The reaction Ru(C6H6)(chd·H)* + H2 → RuH(C6H6)* + chd·H2 on amorphous HfO2 with 6.7 OH per nm², carrying the product of O-H* + Ru(C6H6)(chd) → O-Ru(C6H6)(chd·H)* (1.19 nm² cell, gas at 10 Pa) was studied in transition-state theory on rev-vdW-DF2//r²SCAN+rVV10 (remark: not checked against measurements; a lower path may exist; one patch of a glass that a learned potential made; other bonds change too), where its log10(r<sub>net</sub> / s⁻¹) per site at 150 °C, competing reactions neglected equals -5.6, its log10(r<sub>net</sub> / s⁻¹) per site at 250 °C, competing reactions neglected equals -3.9, its log10(r<sub>net</sub> / s⁻¹) per site at 350 °C, competing reactions neglected equals -2.8 and its log10(r<sub>net</sub> / s⁻¹) per site at 450 °C, competing reactions neglected equals -1.9.
Within transition-state theory on optB88-vdW//r²SCAN+rVV10, the reaction HfCp2Me2 → C12H15Hf* + H* (by C-H scission; HfCp2Me2 = bis(cyclopentadienyl)dimethylhafnium) at a full inhibitor layer of trimethoxy(propyl)silane (bound by Si(nPr)(OMe)3 → SiC6H15O3* + ½ H2; 1.9 per nm²), less one molecule per cell, on clean Ru(0001) surface (1.57 nm² supercell, gas pressure 10 Pa) (remark: not checked against measurements; assumes that the H is carried off; with estimated vibrations) is found to have a log10(r<sub>net</sub> / s⁻¹) per site at 150 °C, competing reactions neglected of 4.1, a log10(r<sub>net</sub> / s⁻¹) per site at 250 °C, competing reactions neglected of 4.1 and a log10(r<sub>net</sub> / s⁻¹) per site at 350 °C, competing reactions neglected of 4.1.